Relaxed structures from a DFT study of Sc on Al's site next to Si on Al's site in AlN (P63mc)

They can include metastable forms and reference structures, such as a clean host or a free molecule. Learned potentials proposed many of the starting structures, and made any amorphous part.

A periodic cell (Al148N150ScSi, charge +1), relaxed in DD-r2SCAN (23.6% exact exchange):
300
Lattice="15.468 0 0 -7.734 13.3956 0 0 0 14.8518" pbc="T T T"
Al 0.004 1.79 -0.001
Al 3.086 1.794 0
Al 6.166 1.78 0.007
Al 9.28 1.816 0.007
Al 12.397 1.831 0
Al -1.54 4.476 0.001
Al 1.548 4.468 -0.001
Al 7.726 4.473 0.005
Al -0.007 7.129 0.002
Al 6.193 7.131 0.003
Al 9.279 7.143 -0.001
Al -4.643 9.823 0.002
Al -1.547 9.81 0.005
Al 1.5 9.784 0.006
Al 4.677 9.79 0.002
Al -6.17 12.505 0.001
Al -3.114 12.523 0.011
Si -0.051 12.487 0.003
Al 6.24 12.496 -0.001
N -0.011 12.499 1.778
N 0 1.787 1.89
N 3.093 1.788 1.89
N 6.186 1.781 1.887
N 9.276 1.783 1.888
N 12.375 1.79 1.892
N -1.546 4.468 1.892
N 1.547 4.467 1.889
N 4.64 4.464 1.888
N 7.731 4.464 1.893
N 10.825 4.463 1.888
N -3.094 7.146 1.888
N -0.002 7.144 1.892
N 3.092 7.149 1.888
N 6.187 7.141 1.893
N 9.279 7.143 1.89
N -4.64 9.825 1.891
N -1.547 9.827 1.887
N 1.539 9.825 1.888
N 4.643 9.821 1.892
N 7.735 9.823 1.89
N -6.182 12.504 1.891
N -3.095 12.506 1.892
N 6.192 12.502 1.891
N 3.091 12.503 1.977
Al 1.545 0.895 2.477
Al 4.632 0.898 2.483
Al 7.731 0.906 2.47
Al 10.833 0.907 2.501
Al 13.923 0.894 2.478
Al 0 3.574 2.476
Al 3.092 3.575 2.477
Al 6.184 3.576 2.478
Al 9.279 3.578 2.48
Al 12.376 3.577 2.479
Al -1.549 6.251 2.479
Al 1.547 6.251 2.476
Al 4.639 6.252 2.475
Al 7.734 6.252 2.479
Al 10.826 6.251 2.474
Al -3.1 8.927 2.477
Al -0.005 8.922 2.484
Al 3.096 8.93 2.478
Al 6.191 8.926 2.48
Al 9.28 8.929 2.476
Al -4.646 11.607 2.481
Al -1.568 11.601 2.473
Al 1.548 11.597 2.49
Al 4.656 11.603 2.499
Al 7.739 11.608 2.479
N 1.547 0.894 4.366
N 4.639 0.893 4.366
N 7.733 0.879 4.352
N 10.826 0.903 4.382
N 13.919 0.893 4.37
N 0 3.573 4.366
N 3.093 3.573 4.366
N 6.187 3.569 4.365
N 9.278 3.569 4.368
N 12.374 3.573 4.369
N 7.734 6.25 4.368
N -1.548 6.253 4.367
N 1.546 6.253 4.366
N 4.638 6.251 4.365
N 10.827 6.251 4.364
N -3.093 8.933 4.365
N -0.002 8.93 4.368
N 3.09 8.935 4.368
N 6.187 8.929 4.369
N 9.281 8.93 4.366
N -4.638 11.609 4.368
N -1.54 11.616 4.353
N 1.526 11.611 4.367
N 4.646 11.605 4.383
N 7.736 11.61 4.369
Al 3.092 12.504 4.945
Al 0 1.788 4.951
Al 3.091 1.788 4.953
Al 6.185 1.785 4.95
Al 9.279 1.787 4.959
Al 12.377 1.79 4.962
Al -1.546 4.466 4.951
Al 1.546 4.466 4.951
Al 4.639 4.465 4.952
Al 7.732 4.466 4.953
Al 10.827 4.466 4.952
Al -3.095 7.144 4.952
Al -0.001 7.142 4.953
Al 3.092 7.144 4.951
Al 6.186 7.143 4.952
Al 9.28 7.144 4.951
Al -4.642 9.822 4.953
Al -1.548 9.823 4.951
Al 1.542 9.821 4.959
Al 4.642 9.821 4.961
Al 7.735 9.823 4.952
Al -6.187 12.504 4.953
Al -3.096 12.505 4.951
Al -0.005 12.502 4.974
Al 6.191 12.503 4.961
N 0.001 1.787 6.84
N 3.094 1.786 6.843
N 6.187 1.785 6.839
N 9.277 1.784 6.848
N -1.547 4.466 6.841
N 1.547 4.466 6.841
N 4.64 4.465 6.842
N 7.732 4.464 6.842
N 10.825 4.465 6.842
N -3.095 7.145 6.842
N -0.001 7.146 6.843
N 3.092 7.144 6.841
N 6.186 7.143 6.841
N 9.28 7.144 6.841
N -4.64 9.823 6.842
N -1.549 9.826 6.84
N 1.544 9.826 6.848
N 7.734 9.823 6.841
N -6.186 12.503 6.842
N -3.093 12.503 6.84
N 3.09 12.501 6.842
N 12.372 1.786 6.852
N 4.639 9.823 6.851
N -0.002 12.502 6.856
N 6.186 12.502 6.85
Al 1.546 0.894 7.425
Al 4.639 0.894 7.426
Al 7.73 0.898 7.43
Al 10.826 0.889 7.433
Al 13.924 0.895 7.426
Al 0 3.573 7.425
Al 3.092 3.573 7.426
Al 6.185 3.573 7.426
Al 9.28 3.574 7.426
Al 12.374 3.575 7.426
Al -1.549 6.251 7.425
Al 1.546 6.251 7.426
Al 4.639 6.251 7.425
Al 7.733 6.251 7.424
Al 10.826 6.252 7.426
Al -3.096 8.93 7.427
Al -0.004 8.93 7.427
Al 3.093 8.927 7.427
Al 6.189 8.928 7.425
Al 9.28 8.929 7.425
Al -4.642 11.609 7.425
Al -1.554 11.607 7.429
Al 1.551 11.61 7.436
Al 4.637 11.611 7.432
Al 7.736 11.608 7.425
N 1.547 0.894 9.316
N 4.64 0.893 9.32
N 7.728 0.897 9.318
N 10.824 0.887 9.337
N 13.924 0.896 9.313
N 0 3.573 9.315
N 3.093 3.573 9.317
N 6.185 3.57 9.319
N 9.28 3.573 9.317
N 12.373 3.576 9.315
N -1.549 6.252 9.315
N 1.546 6.252 9.317
N 4.639 6.251 9.317
N 7.734 6.25 9.314
N 10.827 6.251 9.318
N -3.094 8.931 9.32
N -0.005 8.931 9.32
N 3.09 8.927 9.317
N 6.19 8.928 9.314
N 9.281 8.929 9.316
N -4.64 11.61 9.317
N -1.554 11.607 9.318
N 1.55 11.611 9.335
N 4.635 11.613 9.334
N 7.737 11.607 9.314
Al 0.002 1.789 9.899
Al 3.091 1.788 9.898
Al 6.183 1.789 9.903
Al 9.273 1.791 9.896
Al 12.382 1.791 9.891
Al -1.546 4.466 9.897
Al 1.546 4.466 9.899
Al 4.638 4.466 9.9
Al 7.732 4.467 9.898
Al 10.827 4.466 9.9
Al -3.095 7.143 9.9
Al -0.002 7.141 9.897
Al 3.093 7.141 9.901
Al 6.188 7.142 9.897
Al 9.279 7.144 9.899
Al -4.643 9.823 9.899
Al -1.551 9.822 9.902
Al 1.545 9.815 9.896
Al 4.642 9.814 9.891
Al 7.735 9.822 9.899
Al -6.187 12.504 9.898
Al -3.099 12.503 9.899
Al -0.01 12.505 9.877
Al 3.094 12.501 9.93
Al 6.196 12.507 9.891
N 0.003 1.789 11.792
N 3.093 1.788 11.791
N 6.188 1.782 11.804
N 9.26 1.788 11.792
N 12.386 1.795 11.778
N -1.544 4.468 11.788
N 1.547 4.467 11.791
N 4.641 4.464 11.794
N 7.729 4.466 11.789
N 10.824 4.463 11.794
N -3.095 7.146 11.793
N -0.002 7.142 11.788
N 3.092 7.145 11.795
N 6.188 7.139 11.788
N 9.279 7.143 11.791
N -4.641 9.824 11.791
N -1.549 9.832 11.804
N 1.539 9.816 11.792
N 4.644 9.806 11.777
N 7.735 9.823 11.791
N -6.18 12.505 11.789
N -3.094 12.503 11.799
N -0.021 12.507 11.763
N 6.204 12.509 11.777
N 3.084 12.495 11.874
Al 1.491 11.594 12.335
Al 1.547 0.894 12.373
Al 4.632 0.896 12.373
Al 7.728 0.879 12.351
Al 10.832 0.939 12.352
Al 13.926 0.895 12.37
Al 0.001 3.575 12.374
Al 3.092 3.574 12.373
Al 6.186 3.575 12.373
Al 9.273 3.58 12.373
Al 12.379 3.581 12.373
Al -1.549 6.25 12.373
Al 1.545 6.25 12.374
Al 4.641 6.251 12.374
Al 7.733 6.251 12.373
Al 10.825 6.252 12.374
Al -3.1 8.93 12.373
Al -0.008 8.917 12.372
Al 3.095 8.93 12.369
Al 6.194 8.92 12.372
Al 9.28 8.928 12.374
Al -4.643 11.607 12.372
Al -1.551 11.617 12.354
Al 4.687 11.583 12.35
Al 7.745 11.609 12.372
N 10.831 1.045 14.222
N 4.781 11.531 14.219
N 1.302 11.581 14.248
N 7.729 0.775 14.297
N 1.55 0.894 14.266
N 4.635 0.895 14.267
N 13.922 0.892 14.267
N 0.002 3.576 14.267
N 3.094 3.574 14.265
N 6.193 3.554 14.268
N 9.256 3.579 14.266
N 12.386 3.601 14.264
N 7.735 6.246 14.265
N -1.55 6.255 14.265
N 1.546 6.255 14.266
N 4.639 6.251 14.267
N 10.826 6.254 14.266
N -3.09 8.944 14.266
N -0.024 8.907 14.263
N 6.207 8.902 14.264
N 9.288 8.927 14.266
N 3.082 8.958 14.268
N -4.621 11.608 14.266
N 7.774 11.605 14.264
N -1.502 11.665 14.298
Al 10.825 4.469 14.847
Al -3.095 7.146 14.849
Al 3.092 7.148 14.849
Al 7.742 9.818 14.849
Sc 3.098 12.5 14.77
Al 4.639 4.463 14.85

A periodic cell (Al148N150ScSi, net moment 1 μB), relaxed in DD-r2SCAN (23.6% exact exchange):
300
Lattice="15.468 0 0 -7.734 13.3956 0 0 0 14.8518" pbc="T T T"
Al 0.022 1.783 0.008
Al 3.102 1.794 0.002
Al 6.186 1.791 0
Al 12.365 1.8 0.004
Al -1.539 4.474 0.005
Al 1.546 4.458 0
Al 4.641 4.463 0.001
Al 7.725 4.479 0.001
Al -3.092 7.145 0
Al 0.004 7.144 0.003
Al 9.275 7.15 -0.001
Al 6.174 7.152 0.003
Al -4.642 9.823 0.001
Al 1.595 9.836 0.01
Al 7.703 9.817 0.004
Al 4.569 9.87 0.025
Al -6.163 12.524 0.014
Al -3.115 12.505 0.003
N 6.195 12.501 1.771
N 0.001 1.782 1.89
N 3.094 1.787 1.892
N 6.186 1.787 1.893
N 9.277 1.795 1.894
N 12.38 1.788 1.891
N -1.544 4.464 1.895
N 1.546 4.46 1.891
N 4.639 4.464 1.893
N 7.731 4.469 1.893
N 10.829 4.465 1.89
N -3.094 7.143 1.892
N -0.002 7.136 1.896
N 3.093 7.141 1.889
N 6.188 7.139 1.896
N 9.28 7.147 1.89
N -4.642 9.826 1.892
N -1.551 9.823 1.893
N 1.536 9.813 1.918
N 4.658 9.81 1.927
N 7.734 9.827 1.89
N -6.186 12.507 1.895
N -3.101 12.505 1.895
N -0.007 12.502 1.892
N 3.086 12.521 2.043
Al 1.553 0.898 2.483
Al 4.642 0.894 2.478
Al 7.735 0.892 2.475
Al 10.82 0.913 2.504
Al 13.919 0.902 2.464
Al 0.001 3.575 2.478
Al 3.095 3.574 2.477
Al 6.187 3.573 2.476
Al 9.277 3.577 2.476
Al 12.376 3.577 2.477
Al -1.547 6.251 2.478
Al 1.547 6.251 2.474
Al 4.639 6.251 2.476
Al 7.733 6.251 2.477
Al 10.827 6.252 2.474
Al -3.094 8.93 2.474
Al -0.005 8.924 2.477
Al 3.091 8.931 2.481
Al 6.192 8.919 2.483
Al 9.283 8.93 2.474
Al -4.637 11.607 2.482
Al -1.551 11.608 2.477
Al 1.534 11.597 2.508
Al 4.623 11.589 2.487
Al 7.747 11.602 2.467
N 1.548 0.894 4.367
N 4.639 0.893 4.368
N 7.734 0.893 4.371
N 10.827 0.916 4.392
N 13.921 0.88 4.351
N -0.001 3.569 4.366
N 3.093 3.571 4.367
N 6.187 3.573 4.367
N 9.279 3.577 4.369
N 12.377 3.573 4.367
N -1.55 6.249 4.368
N 1.546 6.248 4.366
N 4.641 6.25 4.367
N 7.736 6.252 4.368
N 10.826 6.252 4.366
N -3.097 8.929 4.366
N -0.007 8.925 4.372
N 3.094 8.929 4.376
N 6.196 8.925 4.374
N 9.281 8.932 4.365
N -4.644 11.609 4.369
N -1.552 11.61 4.369
N 1.532 11.603 4.395
N 4.665 11.61 4.373
N 7.727 11.616 4.351
Al 0 1.784 4.947
Al 6.187 1.787 4.949
Al -0.002 7.141 4.95
Al 4.646 9.819 4.95
Al 7.735 9.822 4.949
Al -6.188 12.504 4.949
Al 3.094 12.506 4.927
Al 3.095 1.788 4.954
Al 9.277 1.793 4.961
Al 12.376 1.79 4.957
Al -1.547 4.466 4.952
Al 1.547 4.464 4.951
Al 4.641 4.465 4.95
Al 7.733 4.467 4.952
Al 10.827 4.466 4.952
Al -3.095 7.144 4.951
Al 3.093 7.142 4.95
Al 6.189 7.141 4.953
Al 9.281 7.145 4.952
Al -4.641 9.821 4.953
Al -1.55 9.822 4.95
Al 1.541 9.817 4.957
Al -3.096 12.503 4.952
Al -0.007 12.503 4.96
Al 6.19 12.502 4.97
N 0 1.786 6.836
N 3.092 1.786 6.843
N 6.184 1.788 6.839
N 12.379 1.787 6.846
N -1.547 4.464 6.843
N 1.546 4.463 6.841
N 4.64 4.464 6.84
N 7.734 4.467 6.843
N 10.828 4.466 6.843
N -3.095 7.144 6.843
N -0.002 7.141 6.84
N 3.093 7.14 6.84
N 6.188 7.144 6.843
N 9.281 7.146 6.844
N -4.642 9.823 6.844
N -1.551 9.822 6.839
N 1.545 9.821 6.848
N 4.643 9.824 6.842
N 7.737 9.826 6.838
N -6.188 12.503 6.838
N -3.097 12.503 6.841
N 3.096 12.503 6.832
N 9.28 1.789 6.851
N -0.004 12.504 6.85
N 6.191 12.504 6.854
Al 1.547 0.893 7.425
Al 4.641 0.894 7.425
Al 7.731 0.897 7.424
Al 10.828 0.889 7.425
Al 13.924 0.899 7.426
Al 0 3.572 7.425
Al 3.094 3.573 7.425
Al 6.187 3.573 7.425
Al 9.28 3.575 7.428
Al 12.374 3.574 7.428
Al 1.545 6.25 7.423
Al 4.641 6.25 7.424
Al -1.548 6.251 7.426
Al 7.734 6.252 7.428
Al 10.827 6.252 7.429
Al -3.094 8.93 7.428
Al -0.004 8.928 7.422
Al 3.094 8.927 7.419
Al 6.189 8.93 7.423
Al 9.28 8.93 7.43
Al -4.641 11.609 7.425
Al -1.551 11.607 7.424
Al 1.55 11.611 7.421
Al 4.634 11.61 7.425
Al 7.74 11.606 7.427
N 1.546 0.893 9.318
N 4.64 0.893 9.315
N 7.73 0.899 9.308
N 10.83 0.888 9.326
N 13.926 0.901 9.31
N 0 3.571 9.317
N 3.093 3.573 9.316
N 6.187 3.573 9.315
N 9.281 3.577 9.317
N 12.374 3.574 9.319
N 1.543 6.248 9.311
N 4.644 6.25 9.312
N -1.549 6.251 9.317
N 7.734 6.253 9.319
N 10.826 6.252 9.32
N -3.096 8.93 9.319
N -0.006 8.927 9.308
N 3.096 8.925 9.306
N 6.191 8.932 9.314
N 9.278 8.932 9.323
N -4.642 11.609 9.317
N -1.554 11.605 9.31
N 1.55 11.613 9.32
N 4.638 11.612 9.322
N 7.743 11.605 9.312
Al 0.003 1.789 9.902
Al 3.096 1.788 9.899
Al 6.186 1.788 9.901
Al 9.276 1.789 9.895
Al 12.378 1.788 9.898
Al -1.547 4.467 9.901
Al 1.547 4.466 9.9
Al 4.641 4.466 9.9
Al 7.733 4.467 9.902
Al 10.827 4.466 9.905
Al -3.094 7.144 9.904
Al -0.001 7.145 9.902
Al 3.093 7.138 9.891
Al 6.186 7.146 9.903
Al 9.28 7.144 9.905
Al -4.64 9.823 9.903
Al -1.546 9.822 9.904
Al 1.544 9.815 9.883
Al 4.639 9.817 9.89
Al 7.731 9.823 9.908
Al -6.184 12.503 9.9
Al -3.094 12.503 9.899
Al -0.011 12.508 9.882
Al 3.092 12.501 9.924
Al 6.197 12.508 9.866
N 6.218 12.517 11.741
N 0.002 1.785 11.801
N 3.094 1.788 11.79
N 6.183 1.79 11.791
N 9.272 1.792 11.779
N 12.393 1.786 11.79
N -1.544 4.467 11.791
N 1.546 4.461 11.791
N 4.641 4.464 11.79
N 7.731 4.471 11.792
N 10.83 4.464 11.797
N -3.094 7.144 11.794
N 0 7.142 11.791
N 3.093 7.129 11.773
N 6.184 7.149 11.794
N 9.279 7.148 11.797
N -4.642 9.824 11.795
N -1.545 9.822 11.796
N 1.544 9.805 11.76
N 4.639 9.82 11.777
N 7.727 9.833 11.81
N -6.186 12.504 11.797
N -3.102 12.505 11.788
N -0.027 12.515 11.758
N 3.1 12.493 11.849
Al 1.493 11.587 12.338
Al 4.703 11.605 12.324
Al 1.555 0.897 12.374
Al 4.641 0.894 12.375
Al 7.731 0.893 12.372
Al 10.825 0.923 12.378
Al 13.928 0.881 12.351
Al 0 3.575 12.375
Al 3.095 3.574 12.374
Al 6.187 3.574 12.377
Al 9.276 3.576 12.379
Al 12.38 3.575 12.379
Al 1.547 6.249 12.374
Al 4.638 6.25 12.375
Al -1.545 6.253 12.378
Al 7.729 6.255 12.38
Al 10.827 6.253 12.379
Al -3.091 8.93 12.38
Al 0.007 8.928 12.392
Al 3.089 8.915 12.356
Al 6.172 8.931 12.398
Al 9.278 8.933 12.38
Al -4.639 11.609 12.375
Al -1.556 11.611 12.375
Al 7.735 11.622 12.358
N 10.83 1.032 14.229
N 3.094 8.87 14.223
N 1.336 11.542 14.174
N 4.955 11.616 14.188
N 13.944 0.796 14.294
N 1.556 0.898 14.268
N 4.636 0.895 14.268
N 7.726 0.9 14.266
N -0.006 3.555 14.269
N 3.093 3.571 14.266
N 6.185 3.574 14.268
N 9.267 3.601 14.268
N 12.399 3.58 14.27
N 1.541 6.232 14.266
N 4.642 6.238 14.266
N -1.546 6.251 14.269
N 7.726 6.264 14.269
N 10.826 6.257 14.27
N -3.098 8.93 14.27
N 0.007 8.914 14.28
N 6.161 8.935 14.285
N 9.265 8.949 14.271
N -4.66 11.61 14.267
N -1.603 11.608 14.264
N 7.712 11.675 14.299
Al 9.274 1.814 14.848
Al 10.829 4.466 14.848
Al 3.092 7.125 14.844
Al -1.537 9.82 14.848
Sc 3.08 12.379 14.813
Al -0.064 12.501 14.844
Si 6.251 12.501 14.837

A periodic cell (Al148N150ScSi, charge -1), relaxed in DD-r2SCAN (23.6% exact exchange):
300
Lattice="15.468 0 0 -7.734 13.3956 0 0 0 14.8518" pbc="T T T"
Al 3.099 1.789 -0.001
Al 6.188 1.788 -0.001
Al 4.641 4.465 0.005
Al 7.735 4.465 0.001
Al 3.093 7.144 0.004
Al 6.187 7.142 0.003
Al 9.281 7.143 0
Al -4.641 9.824 -0.001
Al -1.547 9.825 -0.001
Al 1.546 9.824 0
Al 4.64 9.819 0.003
Al 7.734 9.819 0.003
Al -3.093 12.503 -0.001
N -0.004 1.784 1.89
N 3.1 1.792 1.884
N 6.186 1.788 1.888
N 9.273 1.793 1.88
N 12.373 1.783 1.886
N -1.548 4.477 1.872
N 1.549 4.468 1.883
N 4.639 4.465 1.896
N 7.734 4.465 1.893
N 10.818 4.471 1.872
N -3.101 7.149 1.882
N 0.004 7.149 1.884
N 3.092 7.142 1.894
N 6.186 7.141 1.894
N 9.28 7.142 1.89
N -4.642 9.823 1.889
N -1.548 9.825 1.889
N 1.546 9.824 1.89
N 4.639 9.817 1.89
N 7.732 9.817 1.891
N -6.184 12.495 1.88
N -3.094 12.503 1.889
N -0.001 12.503 1.888
N 3.088 12.496 1.879
N 6.186 12.504 1.893
Al 12.368 3.584 2.445
Al 1.556 0.888 2.453
Al 4.641 0.895 2.475
Al 7.733 0.896 2.473
Al 10.815 0.888 2.452
Al 13.918 0.893 2.491
Al -0.004 3.581 2.458
Al 3.088 3.574 2.484
Al 6.187 3.573 2.481
Al 9.286 3.576 2.485
Al 1.544 6.248 2.481
Al 7.735 6.25 2.481
Al 10.827 6.247 2.483
Al -1.55 6.262 2.459
Al 4.639 6.25 2.482
Al -3.096 8.931 2.474
Al -0.001 8.932 2.476
Al 3.091 8.928 2.479
Al 6.186 8.928 2.48
Al 9.281 8.927 2.478
Al -4.64 11.608 2.476
Al -1.548 11.611 2.475
Al 1.545 11.609 2.476
Al 4.635 11.606 2.469
Al 7.736 11.606 2.47
N 1.573 0.878 4.324
N 10.798 0.878 4.326
N -0.016 3.591 4.335
N 12.369 3.592 4.309
N -1.55 6.278 4.338
N 4.645 0.892 4.362
N 7.727 0.892 4.36
N 13.912 0.899 4.405
N 3.079 3.573 4.376
N 6.185 3.574 4.371
N 9.29 3.574 4.374
N 1.539 6.248 4.37
N 4.636 6.25 4.371
N 7.734 6.25 4.369
N 10.831 6.247 4.37
N -3.095 8.937 4.362
N -0.002 8.935 4.365
N 3.087 8.924 4.367
N 6.185 8.927 4.37
N 9.283 8.924 4.366
N -4.637 11.607 4.364
N -1.548 11.611 4.365
N 1.541 11.607 4.366
N 4.627 11.6 4.351
N 7.742 11.601 4.352
Al 0.047 1.8 4.904
Al 12.317 1.818 4.887
Al -1.571 4.489 4.904
Al -6.187 12.502 4.946
Al 3.092 12.504 4.943
Al 3.097 1.783 4.953
Al 6.186 1.787 4.953
Al 9.272 1.787 4.953
Al 1.519 4.459 4.983
Al 4.632 4.462 4.959
Al 7.742 4.463 4.961
Al 10.854 4.456 5.012
Al -3.098 7.15 4.952
Al -0.006 7.147 4.95
Al 3.085 7.137 4.958
Al 6.186 7.14 4.957
Al 9.287 7.136 4.959
Al -4.642 9.823 4.952
Al -1.549 9.825 4.95
Al 1.545 9.823 4.952
Al 4.635 9.818 4.955
Al 7.736 9.818 4.955
Al -3.094 12.504 4.951
Al -0.002 12.505 4.951
Al 6.183 12.473 4.952
N 0.223 1.824 6.729
N 12.13 1.913 6.722
N 3.144 1.783 6.841
N 6.185 1.787 6.842
N 9.223 1.786 6.839
N 4.628 4.462 6.848
N 7.737 4.462 6.848
N -1.622 4.564 6.776
N 3.078 7.132 6.847
N 6.183 7.135 6.846
N 9.287 7.136 6.847
N -3.108 7.181 6.841
N -0.01 7.156 6.843
N -4.642 9.827 6.843
N -1.548 9.829 6.842
N 1.543 9.825 6.844
N 4.62 9.791 6.844
N 7.747 9.791 6.843
N 6.182 12.354 6.801
N -6.179 12.488 6.841
N -3.09 12.501 6.844
N -0.004 12.502 6.843
N 3.091 12.508 6.839
N 1.496 4.461 6.869
N 10.87 4.461 6.878
Al 1.611 0.885 7.418
Al 4.657 0.892 7.432
Al 7.715 0.894 7.431
Al 10.761 0.911 7.412
Sc 13.939 1.025 7.395
Al 3.06 3.572 7.424
Al 6.186 3.573 7.424
Al 9.326 3.58 7.416
Al 1.524 6.235 7.432
Al 4.632 6.246 7.427
Al 7.74 6.246 7.424
Al 10.845 6.223 7.423
Al -1.575 6.292 7.42
Al -3.099 8.944 7.429
Al -0.003 8.935 7.426
Al 3.081 8.914 7.429
Al 6.185 8.923 7.423
Al 9.289 8.915 7.427
Al -4.639 11.606 7.427
Al -1.546 11.61 7.427
Al 1.547 11.612 7.424
Al 4.637 11.583 7.423
Al 7.734 11.58 7.421
Al -0.134 3.499 7.469
Si 12.788 3.332 7.555
N 1.553 0.894 9.32
N 4.646 0.892 9.325
N 7.733 0.892 9.323
N 10.836 0.903 9.312
N 3.098 3.572 9.322
N 6.186 3.571 9.317
N 9.275 3.57 9.318
N 12.366 3.595 9.305
N -1.549 6.255 9.317
N 1.547 6.261 9.326
N 4.638 6.252 9.32
N 7.733 6.252 9.319
N 10.827 6.269 9.322
N -3.092 8.939 9.322
N -0.001 8.935 9.319
N 3.089 8.928 9.321
N 6.186 8.927 9.319
N 9.284 8.93 9.321
N -4.638 11.611 9.321
N -1.545 11.611 9.319
N 1.549 11.614 9.318
N 4.638 11.599 9.323
N 7.74 11.597 9.322
N 0.025 3.59 9.381
N 13.936 0.863 9.494
Al 0.01 1.797 9.942
Al 3.096 1.788 9.903
Al 6.189 1.788 9.904
Al 9.283 1.79 9.898
Al 12.39 1.787 9.932
Al -1.529 4.471 9.923
Al 1.56 4.475 9.91
Al 4.641 4.464 9.898
Al 7.733 4.464 9.893
Al 10.814 4.481 9.868
Al -3.096 7.149 9.9
Al 0 7.147 9.901
Al 3.093 7.145 9.903
Al 6.187 7.142 9.9
Al 9.28 7.146 9.898
Al -4.641 9.825 9.903
Al -1.547 9.827 9.903
Al 1.547 9.826 9.9
Al 4.638 9.818 9.902
Al 7.736 9.817 9.901
Al -6.191 12.504 9.901
Al -3.093 12.503 9.903
Al 0.002 12.504 9.902
Al 3.102 12.508 9.897
Al 6.192 12.474 9.933
N 0.019 1.793 11.831
N 3.099 1.787 11.798
N 6.189 1.788 11.795
N 9.279 1.785 11.791
N 12.361 1.8 11.816
N -1.551 4.471 11.808
N 1.559 4.475 11.808
N 4.644 4.466 11.792
N 7.733 4.466 11.788
N 10.827 4.469 11.777
N 0 7.148 11.794
N 3.096 7.146 11.795
N 6.187 7.143 11.793
N 9.278 7.145 11.791
N -3.093 7.15 11.792
N -4.641 9.824 11.794
N -1.546 9.826 11.794
N 1.547 9.825 11.792
N 4.638 9.818 11.796
N 7.735 9.817 11.796
N -6.187 12.502 11.798
N -3.092 12.503 11.794
N 0 12.503 11.793
N 3.096 12.505 11.793
N 6.188 12.475 11.826
Al 1.555 0.892 12.389
Al 4.643 0.894 12.376
Al 7.734 0.894 12.374
Al 10.823 0.895 12.382
Al 13.924 0.888 12.353
Al 0.009 3.579 12.381
Al 3.099 3.575 12.379
Al 6.189 3.575 12.376
Al 9.282 3.575 12.364
Al 12.367 3.581 12.385
Al -1.548 6.259 12.378
Al 1.55 6.257 12.379
Al 4.641 6.251 12.377
Al 7.734 6.25 12.374
Al 10.826 6.252 12.365
Al -3.094 8.934 12.375
Al 0 8.933 12.376
Al 3.093 8.929 12.378
Al 6.187 8.928 12.377
Al 9.281 8.927 12.377
Al -4.64 11.61 12.375
Al -1.546 11.611 12.377
Al 1.548 11.611 12.373
Al 4.638 11.601 12.386
Al 7.738 11.6 12.387
N 1.552 0.891 14.278
N 4.643 0.893 14.266
N 7.733 0.893 14.264
N 10.823 0.892 14.271
N 13.92 0.891 14.259
N 0.002 3.577 14.272
N 3.098 3.574 14.268
N 6.187 3.574 14.268
N 9.278 3.574 14.255
N 12.371 3.576 14.272
N -1.547 6.26 14.265
N 1.547 6.256 14.268
N 4.64 6.251 14.27
N 7.733 6.251 14.267
N 10.826 6.254 14.256
N -3.094 8.934 14.265
N 0 8.934 14.266
N 3.092 8.93 14.269
N 6.187 8.928 14.268
N 9.281 8.929 14.268
N -4.637 11.608 14.265
N -1.546 11.611 14.267
N 1.544 11.609 14.263
N 4.637 11.605 14.275
N 7.737 11.604 14.276
Al -0.004 1.785 14.845
Al 9.277 1.792 14.846
Al 12.377 1.784 14.845
Al -1.547 4.472 14.842
Al 1.55 4.468 14.849
Al 10.821 4.47 14.844
Al -3.099 7.147 14.847
Al 0.002 7.148 14.85
Al 3.09 12.5 14.848
Al 6.187 12.505 14.849
Al -6.184 12.498 14.85
Al 0 12.504 14.85
